Computed values

At the r2SCAN+rVV10 level, Al9BAsN9 [P3m1, no. 156] shows a formation energy ΔEcp relative to the most competing phases of 72 meV/atom.
At the DFT (r2SCAN) level, RaCO3 [Pmmn] shows a cell volume per atom of 14.3 Å³ per atom.
According to r2SCAN+U, harmonic, Li3WO4 [P-1] has a softest zone-centre optic mode frequency (r²SCAN+U, negative when imaginary) of 123 cm⁻¹, a r2SCAN+U maximum zone-center phonon frequency without the nonanalytic correction of 813 cm⁻¹, a minimum phonon frequency over cell-doubling q-points calculated with r2SCAN+U (negative values indicate imaginary modes) of 57 cm⁻¹, an imaginary soft-mode frequency from r2SCAN with a Hubbard U correction (most negative value, 0 if none) of 0 cm⁻¹, a maximum phonon frequency (r2SCAN+U) of 847 cm⁻¹ and a ⟨ωph⟩ (r2SCAN+U) of 387 cm⁻¹.
At the r2SCAN+rVV10 level, K5CuSb2 [P63/mmc, no. 194] shows a density of 2.75 g/cm^3, a formation energy ΔEcp relative to the most competing phases of 18 meV/atom and a crystal binding energy relative to isolated atoms of 2.26 eV per atom.
According to hybrid DFT (HSE06), MgZnGeSe4 [I-4, no. 82] has a computed band gap of 2.87 eV.
According to r2SCAN+rVV10, MgZr2CF4 [P-3m1, no. 164] has a net magnetization of 0.00 μ_B/atom.
According to HSE06 with spin-orbit coupling, Bi2InAlSe6 [R3m, no. 160] has a Rashba parameter at the valence band maximum (HSE06) of 1.30 eV Å, a HSE06 overall share of conduction-band-edge spins along a single axis of 50 %, a direct–fundamental bandgap difference ΔEg in HSE06 with SOC of 0.01 eV, a HSE06-calculated overall uniaxial share of spin polarisation at the valence band edge of 50 % and a HSE06 VBM valley splitting of 0.000 meV.
According to DFT (r2SCAN), CsTlCl2 [Pm] has a cell volume per atom of 36.1 Å³ per atom.
At the DFT (r2SCAN) level, LiSi2P3 [Imm2, no. 44] shows a net magnetization of 0.00 μ_B/atom.
According to DFT (r2SCAN), Cu5Al [P-62m, no. 189] has a resistivity ρ at 300 K of 3.6 μΩ-cm.
According to r2SCAN+rVV10, Ag2GaBSe4 [I-4, no. 82] has a cell volume per atom of 21.6 Å³ per atom.
According to DFT (r2SCAN), Cu2TeSe [P4mm, no. 99] has a cell volume per atom of 21.4 Å³ per atom.